DFT results

When the zirconium tin platinum selenide ZrSn₂PtSe₈ (P2/m) is calculated with vdW-DF2, the enthalpy of formation is -0.52 eV/atom.
When Cd₃MgSTe₃ (R3m) is calculated with PET-OMat-S (machine-learned potential), the lowest Γ-point phonon frequency excluding acoustic modes (imaginary reported as negative) is 23.21 cm⁻¹.
When Fe₅CoRh₂ intermetallic (I4/mmm) (-1.5% (001) biaxial strain) is calculated with HISS, the net magnetization is 2.40 μB per atom.
When TiVPtS6 (Cm) is calculated with MS-B86bl, the net magnetization is 0.11 μB per atom.
We ran DFT (r2SCAN) on MnFeCo₂Ni intermetallic (Fmm2) and found that its electronic density of states near the Fermi level (within about 0.2 eV) is 0.890 states/eV per atom, its electron spin polarization in an energy window around E_F is -37.32 % and its largest local magnetic moment (spin contribution) is 2.746 μB.
We ran hybrid DFT (HSE06) on Zr3Co4Ge2Si2 (Immm) and found that its enthalpy of formation is -0.62 eV/atom.
When Y₃Ni₂MnAl₃ intermetallic (P6̄2m) (moments aligned ↑↑↓) is calculated with DFT (PBEsol), the largest local magnetic moment (spin contribution) is 2.564 μB, the electronic density of states near the Fermi level (within about 0.4 eV) is 0.784 states/eV per atom and the electron spin polarization in an energy window around E_F is -1.77 %.
We ran DFT (PBEsol) on AlGaSSe2 (P1) and found that its reciprocal of the direction-averaged inverse hole effective mass is 0.418 m_e and its energy relative to the Pmm2 ordering is 1.004 meV atom⁻¹.
We ran DFT (r2SCAN) on YSc2In2N5 (C2/c) and found that its electron effective mass is 0.71 m_e.
When TiMo₂Ni intermetallic (R3̄m) is calculated with hybrid DFT (HSE06), the electronic density of states near the Fermi level (within about 0.2 eV) is 0.853 states/eV per atom and the average Fermi velocity is 3.400 10⁵ m/s.
We ran B3LYP on the magnesium cadmium mercury telluride MgCdHg₂Te₄ (I4̄2m) and found that its calculated minimum direct band gap is 1.109 eV.
When the calcium chromium hydride CaCrH₆ (R3̄) is calculated with DFT-LDA, the electronic density of states near the Fermi level (within about 0.2 eV) is 0.164 states/eV per atom, the electron spin polarization in an energy window around E_F is 14.47 % and the largest local magnetic moment (spin contribution) is 2.413 μB.